First-principles data

LAK gives Co2Ni2AgAl5 [P2/m] (at 6 GPa) a density of states within about 0.2 eV of the Fermi level of 0.436 states/eV per atom.
DFT-LDA gives MoO<sub>6</sub>SnZr [Cm] a density of states within about 0.2 eV of the Fermi level of 0.231 states/eV per atom, a spin polarisation near the Fermi level of 50.38 % and a largest spin moment on one atom of 1.454 μB.